First-principles data

monoclinic CeHfF7 [P2_1, no. 4] by HSE06 => max abs(m) in Ce atomic spheres 0.94 μ_B
triclinic CrNb2Te2Se4 [P1, no. 1] by r2SCAN+rVV10 => Fermi-level density of states 0.51 per eV per atom